Calculations on the (112) facet of Ti2AuGa5 in P4/mmm with r2SCAN yield a ΔE_ads of undissociated H2 at the r²SCAN level of -0.43 eV.
With r2SCAN, we obtain for the (100) facet of Nb14S5 in Pnma a ΔE_ads of undissociated H2 at the r²SCAN level of -0.46 eV.
With r2SCAN, we obtain for the (11-21) surface of HfSn2 in P6222 a ΔE_ads of undissociated H2 at the r²SCAN level of -0.43 eV.
With r2SCAN, we obtain for the (111) facet of Y3BiO6 in Ia-3 a ΔE_ads of undissociated H2 at the r²SCAN level of -0.11 eV.
Calculations on the (100) facet of SrLa5ZnW2O13Cl5 in P-1 with r2SCAN yield a ΔE_ads of undissociated H2 at the r²SCAN level of -0.12 eV.
Calculations on the (10-10) facet of Ga37As34 in P3m1 with r2SCAN yield a ΔE_ads of undissociated H2 at the r²SCAN level of -0.07 eV.
With r2SCAN, we obtain for the (010) surface of CuInS2 in Pna21 a ΔE_ads of undissociated H2 at the r²SCAN level of -0.06 eV.
Calculations on the (21-31) surface of La6WO12 in R-3 with r2SCAN yield a ΔE_ads of undissociated H2 at the r²SCAN level of -0.11 eV.
Calculations on the (001) facet of HfZrO4 in P-1 with r2SCAN yield a ΔE_ads of undissociated H2 at the r²SCAN level of -0.25 eV.
Calculations on the (0001) facet of Ir5Pt2 in R-3m with r2SCAN yield a ΔE_ads of undissociated H2 at the r²SCAN level of -0.16 eV.
Calculations on the (010) facet of HfGe in Cmcm with r2SCAN yield a ΔE_ads of undissociated H2 at the r²SCAN level of -0.31 eV.
With r2SCAN, we obtain for the (11-20) surface of MgRh2Ge2 in P-3m1 a ΔE_ads of undissociated H2 at the r²SCAN level of -0.06 eV.